[PBEsol] InFe₃O₆ (indium iron oxide) (#146): harmonic mean of the directional hole effective masses = 1.638 m_0, maximum atom-resolved spin moment = 3.750 μ_B
[PBE] NiCuAl₄ intermetallic (#123) (remark: without LO-TO splitting): highest-frequency Γ mode without LO–TO splitting = 359 cm^-1
[PBEsol] Y₂In₃N₅ (yttrium indium nitride) (#166), on the lattice of Y2Sc3N5: harmonic mean of the directional hole effective masses = 0.416 m_0
[LDA] ordered In₀.₅Al₀.₅P (#115), +0.8% biaxial strain in the (001) plane: E_strain = 0.969 meV atom⁻¹, mean biaxial stress (tension positive) = 0.863 GPa
[PET-OMat-S (machine-learned potential)] Y₂Co₂AlAs (yttrium cobalt aluminum arsenide) (#99): Hill-averaged shear modulus GH = 39.65 GPa, VRH-averaged elastic modulus E = 99.51 GPa, C11 = 119.2 GPa, C12 = 17.10 GPa, C13 = 60.44 GPa, C33 = 101.1 GPa
[r2SCAN] GaSBr (Pmmn) (remark: doubtful): conduction-band effective mass = 0.46 m_0
[LDA] ZrHfSi₂O₈ (#44): harmonic mean of the directional hole effective masses = 1.740 m_0
[PBE] Cr₂SiO₄ (#70), -1.5% uniaxial strain along [001]: longest Si bond length in the first coordination shell = 1.647 Å, average transverse strain = 0.792 %